Cs2NaSnSb2 (Ibam) | r2SCAN+rVV10 | formation energy -0.5 eV per atom
LaNiZnGe2 (P4/nmm) | DFT (r2SCAN) | formation energy -0.7 eV per atom
Li2BeGeSe4 (I-4) | DFT (r2SCAN) | formation energy -0.9 eV per atom
CeFe4Al8 (I4/mmm) | DFT (r2SCAN) | formation energy -0.4 eV per atom
MgZn6Ga6 (Immm) | DFT (r2SCAN) | formation energy 0.1 eV per atom
C30H44S4 (P-1) | r2SCAN+rVV10 | formation energy -0.1 eV per atom
CuFe(PO4)2 (P1) | r2SCAN+U | formation energy -1.9 eV per atom
Ag15In4Ga (P4/mmm) | DFT (r2SCAN) | formation energy 0.0 eV per atom
Sc5Mg4Hf (P4/mmm) | DFT (r2SCAN) | formation energy 0.0 eV per atom
K2NaBiO4 (I-4) | DFT (r2SCAN) | formation energy -1.4 eV per atom
Ca(O2)Br (C2/m) | DFT (r2SCAN) | formation energy -1.6 eV per atom
Hf2MnRh (P4/mmm) | DFT (r2SCAN) | formation energy -0.5 eV per atom